Calculations on Ca migration by the vacancy mechanism in Ru2Al3 (space group I4/mmm) (on Al's site, paired with a vacancy of Al, rich limits set by the pure elements or spontaneous vacancies, ignoring other compounds) with RPBE on r²SCAN geometries (remark: the same calculation in r2SCAN missed its lab check; an upper bound; diffusion in real samples may be far faster) yield an activation energy of diffusion with equilibrium vacancies, Ru-rich of 2.74 eV and an activation energy of diffusion with equilibrium vacancies, Al-rich of 3.87 eV.
Calculations on Bi diffusing by the vacancy mechanism in Ti2AlN (space group No. 194) (substitutional on the Al site, paired with V_Al) with optB86b-vdW on r²SCAN geometries (remark: the same calculation in r2SCAN missed its lab check; diffusion in real samples may be far faster) yield an activation energy of diffusion with equilibrium vacancies, referenced to bulk Al of 3.42 eV.
Calculations on vanadium diffusing by the vacancy mechanism in Hf (space group No. 194) (substitutional on the Hf site, paired with V_Hf) with optB86b-vdW on r²SCAN geometries (remark: the same calculation in r2SCAN missed its lab check on differences between solutes) yield an intrinsic diffusion activation energy (equilibrium vacancies) of 3.02 eV and a Q at fixed vacancy concentration of 0.70 eV.
Calculations on Mn migration by the vacancy mechanism in ZrSi2 (space group Cmcm) (on Zr's site, paired with a vacancy of Zr, axes c < a < b, rich limits set by the pure elements or spontaneous vacancies, ignoring other compounds) with PBEsol on r²SCAN geometries (remark: the same calculation in r2SCAN missed its lab check; diffusion in real samples may be far faster) yield an activation energy of diffusion with equilibrium vacancies, Zr-rich of 7.41 eV and an activation energy of diffusion with equilibrium vacancies, Si-rich of 5.13 eV.
Calculations on Cd diffusing by the vacancy mechanism in TiN (space group No. 225) (Ti-substitutional, in a pair with V_Ti, rich limits at Δμ_i = 0 or zero vacancy formation energy, whichever is reached first, without other compounds) with r²SCAN (remark: this method missed its lab check; diffusion in real samples may be far faster) yield an activation energy of diffusion with equilibrium vacancies, Ti-rich of 5.73 eV and an activation energy of diffusion with equilibrium vacancies, N-rich of 3.52 eV.
With optB86b-vdW on r²SCAN geometries, we obtain for Be diffusing by the vacancy mechanism in Ta2AlC (space group No. 194) (substitutional on the Al site, paired with V_Al) (remark: the same calculation in r2SCAN missed its lab check; diffusion in real samples may be far faster) an activation energy of diffusion with equilibrium vacancies, referenced to bulk Al of 3.65 eV.
Calculations on Pd migration by the vacancy mechanism in Ti3SiC2 (space group P63/mmc) (on Si's site, paired with a vacancy of Si) with RPBE on r²SCAN geometries (remark: the same calculation in r2SCAN missed its lab check; diffusion in real samples may be far faster) yield an activation energy of diffusion with equilibrium vacancies, referenced to bulk Si of 2.69 eV.
Calculations on Bi diffusing by the vacancy mechanism in MoC (space group No. 187) (C-substitutional, in a pair with V_C, rich limits at Δμ_i = 0 or zero vacancy formation energy, whichever is reached first, without other compounds) with r²SCAN (remark: this method missed its lab check; diffusion in real samples may be far faster) yield an activation energy of diffusion with equilibrium vacancies, Mo-rich of 4.96 eV and an activation energy of diffusion with equilibrium vacancies, C-rich of 5.39 eV.
Calculations on La diffusing by the vacancy mechanism in RhAl (space group No. 221) (Al-substitutional, in a pair with V_Al, rich limits at Δμ_i = 0 or zero vacancy formation energy, whichever is reached first, without other compounds) with r²SCAN (remark: this method missed its lab check; an upper bound; diffusion in real samples may be far faster) yield an activation energy of diffusion with equilibrium vacancies, Rh-rich of 1.66 eV and an activation energy of diffusion with equilibrium vacancies, Al-rich of 3.45 eV.
With r²SCAN, we obtain for Bi diffusing by the vacancy mechanism in Pd2Si (space group No. 189) (Pd-substitutional, in a pair with V_Pd, rich limits at Δμ_i = 0 or zero vacancy formation energy, whichever is reached first, without other compounds) (remark: this method missed its lab check; diffusion in real samples may be far faster) an activation energy of diffusion with equilibrium vacancies, Pd-rich of 2.36 eV and an activation energy of diffusion with equilibrium vacancies, Si-rich of 1.33 eV.
With r²SCAN, we obtain for In diffusing by the vacancy mechanism in Ti2AlC (space group No. 194) (substitutional on the Al site, paired with V_Al) (remark: this method missed its lab check; diffusion in real samples may be far faster) an activation energy of diffusion with equilibrium vacancies, referenced to bulk Al of 3.81 eV.
With r²SCAN, we obtain for Ca diffusing by the vacancy mechanism in OsAl (space group No. 221) (Os-substitutional, in a pair with V_Os, rich limits at Δμ_i = 0 or zero vacancy formation energy, whichever is reached first, without other compounds) (remark: this method missed its lab check; an upper bound; diffusion in real samples may be far faster) an activation energy of diffusion with equilibrium vacancies, Os-rich of 3.92 eV and an activation energy of diffusion with equilibrium vacancies, Al-rich of 3.04 eV.
Calculations on Mg diffusing by the vacancy mechanism in ZrN (space group No. 225) (Zr-substitutional, in a pair with V_Zr, rich limits at Δμ_i = 0 or zero vacancy formation energy, whichever is reached first, without other compounds) with RPBE on r²SCAN geometries (remark: the same calculation in r2SCAN missed its lab check; diffusion in real samples may be far faster) yield an activation energy of diffusion with equilibrium vacancies, Zr-rich of 5.78 eV and an activation energy of diffusion with equilibrium vacancies, N-rich of 3.81 eV.
With r²SCAN, we obtain for Na diffusing by the vacancy mechanism in RuSi (space group No. 221) (Ru-substitutional, in a pair with V_Ru, rich limits at Δμ_i = 0 or zero vacancy formation energy, whichever is reached first, without other compounds) (remark: this method missed its lab check; an upper bound; sensitive to the numerical settings; diffusion in real samples may be far faster) an activation energy of diffusion with equilibrium vacancies, Ru-rich of 4.51 eV and an activation energy of diffusion with equilibrium vacancies, Si-rich of 4.24 eV.
With RPBE on r²SCAN geometries, we obtain for Ir diffusing by the vacancy mechanism in NiSi2 (space group No. 225) (starting pair Ir_Si–V_Si, lowest pair with Ir at Ni's site, elemental or spontaneous-vacancy rich limits, no competing compounds) (remark: the same calculation in r2SCAN missed its lab check; may not be converged with the cell's size; an upper bound; diffusion in real samples may be far faster) an activation energy of diffusion with equilibrium vacancies, Ni-rich of 1.40 eV and an activation energy of diffusion with equilibrium vacancies, Si-rich of 1.87 eV.
Calculations on Be diffusing by the vacancy mechanism in Ta2N (space group No. 162) (Ta-substitutional, in a pair with V_Ta, rich limits at Δμ_i = 0 or zero vacancy formation energy, whichever is reached first, without other compounds) with RPBE on r²SCAN geometries (remark: the same calculation in r2SCAN missed its lab check; diffusion in real samples may be far faster) yield an activation energy of diffusion with equilibrium vacancies, Ta-rich of 4.87 eV and an activation energy of diffusion with equilibrium vacancies, N-rich of 3.69 eV.